SrAl2Ge2 (P-3m1), electrons | r²SCAN with spin–orbit coupling (remark: The undoped crystal's own electrons and holes change the coefficient by 10 μV/K or more up to 10²⁰ per cm³ at 300 K, up to 10²⁰ at 600 K and up to 10²⁰ at 900 K, and the second set's often at heavier doping and lower temperature too. Those values hang on the overlap, and on giving electrons and holes the same relaxation time. r2SCAN can close a real gap. HSE06 gives these bands no gap) | Seebeck coefficient at 300 K (doping 1e+18 per cm³) -55 μV/K | Seebeck coefficient at 300 K (doping 1e+19 per cm³) -58 μV/K | Seebeck coefficient at 300 K (doping 1e+20 per cm³) -68 μV/K | Seebeck coefficient at 300 K (doping 1e+21 per cm³) -31 μV/K
intermetallic TiCoRuAl (F-43m), electron transport | r²SCAN with spin–orbit coupling (remark: The undoped crystal's own electrons and holes change the coefficient by 10 μV/K or more up to 10¹⁹ per cm³ at 300 K, up to 10²⁰ at 600 K and up to 10²¹ at 900 K, and the second set's often at heavier doping and lower temperature too. Those values, of which some even have their sign reversed, hang on the gap, and on giving electrons and holes the same relaxation time. HSE06 gives these bands a gap of 0.80 eV) | Seebeck coefficient at 300 K (doping 1e+18 per cm³) -65 μV/K | Seebeck coefficient at 300 K (doping 1e+19 per cm³) -325 μV/K | Seebeck coefficient at 300 K (doping 1e+20 per cm³) -244 μV/K | Seebeck coefficient at 300 K (doping 1e+21 per cm³) -75 μV/K